{"formula": "gamma-In2Se3", "sg": "P61", "case": "holes", "xc": "HSE06 + spin-orbit coupling", "(PF/τ)_max (300 K, abs(S) ≥ 100 μV/K) [×10¹⁰ W/(m K² s)]": 5.1}
{"formula": "CrIrTe4", "sg": "C2/m", "xc": "r²SCAN+rVV10", "Ir quadrupolar coupling constant C_Q (absolute value) [MHz]": 95.1, "highest pure quadrupole resonance frequency of iridium [MHz]": 47.7}
{"formula": "RbIrF6", "sg": "P-1", "xc": "r²SCAN shifted to the HSE06 gap", "refractive index at 589 nm": 1.29, "α at 589 nm (direct transitions only) [per μm]": 9.3}
{"formula": "CaAuGaAl intermetallic", "sg": "Cmc2₁", "xc": "r²SCAN", "V_zz at the Au nucleus [×10²¹ V/m²]": -6.93, "EFG asymmetry parameter η at the Au site": 0.89}
{"formula": "Pd₆Au₂Bi intermetallic", "sg": "C2/m", "case": "Mössbauer hyperfine parameters of 197Au", "xc": "r²SCAN", "nuclear quadrupole splitting of Au [mm/s]": -0.79, "V_zz at the Au nucleus [×10²¹ V/m²]": -6.97, "EFG asymmetry parameter η at the Au site": 0.67}
{"formula": "columbite-type MgNb₂O₆", "case": "free carriers (electrons)", "xc": "HSE06 + spin-orbit coupling", "remark": "The electrons are so heavy that they may hop rather than move in bands, which the calculation assumes", "largest ratio of power factor to scattering time at 600 K [×10¹⁰ W/(m K² s)]": 14}
{"formula": "Ba3IrPt", "sg": "R-3m", "xc": "r²SCAN+rVV10", "V_zz at the Ir nucleus [×10²¹ V/m²]": 20.4, "EFG asymmetry parameter η at the Ir site": 0.00, "Ir quadrupolar coupling constant C_Q (absolute value) [MHz]": 402, "highest pure quadrupole resonance frequency of iridium [MHz]": 201, "V_zz at the Pt nucleus [×10²¹ V/m²]": 0.69, "EFG asymmetry parameter η at the Pt site": 0.00}
{"formula": "Pd₉Pt₂Au intermetallic", "sg": "P4/mmm", "xc": "r²SCAN", "V_zz at the Au nucleus [×10²¹ V/m²]": 2.02, "EFG asymmetry parameter η at the Au site": 0.00, "Au quadrupolar coupling constant C_Q (absolute value) [MHz]": 26.7, "highest pure quadrupole resonance frequency of gold [MHz]": 13.3}